1. Ti4NbIn3 [No. 139]: r²SCAN+rVV10 position of the highest-frequency line in the Nb-93 NQR spectrum 2.34 MHz